## Ru(0001)-(2×2) with 0.25 ML of O in hcp sites, surface Ru atom (bonded to O and 9 Ru, and to I of the adsorbate; 1.1 Å below the adsorbate-free surface's top heavy atom; one of 3 alike) beside intact adsorbed HfI4, adsorbed at an areal density of 0.99/nm²
r²SCAN+rVV10 results
remark: partly dissociated, with a bond stretched by over 18%; a bond of the surface opens
d_Ru-O: 2.02 Å
shortest Ru–Ru bond length: 2.60 Å
largest bonded Ru–Ru distance: 2.81 Å
distance from surface Ru to the bonded I atom of the adsorbate: 2.76 Å